Crystal  Symmetry  Functional  Remark  Highest zone-center phonon frequency [cm-1]
trigonal AlGa$_{2}$P$_{2}$As  P$\bar{3}$m1  MACE-MPA-0 (machine-learned potential)  without LO-TO splitting  233